DFT results

Calculations on thermal ALD growth of Ir on Ir(111) from alternating pulses of [Ir(Me-amd)(CO)$_{2}$] and N$_{2}$H$_{4}$ (doses: 10 Pa for 2 s then 100 Pa for 10 s, with 5 s purges, Me-amd: N,N'-dimethylacetamidinate) with a mean-field microkinetic model on optB88-vdW//rev-vdW-DF2 (worse than guessing on published processes) (remark: this model missed its lab check; the model has no sink for the precursor's carbon, so any that stays limits growth; no growth of Ir, with solid C favoured; that may be false, as this functional puts deposition too far uphill) yield a net areal density of Ir atoms added per cycle at 100 °C of 0.076 atoms/nm².